Sr2CoGaN (P4/mmm) by r²SCAN => electric field gradient V_zz at Sr -8.77 ×10²¹ V/m², electric field gradient asymmetry η at the strontium nucleus 0.79, magnitude of the Sr quadrupole coupling constant 64.7 MHz, highest Sr NQR frequency 10.2 MHz, electric field gradient V_zz at Co -3.25 ×10²¹ V/m², electric field gradient asymmetry η at the cobalt nucleus 0.00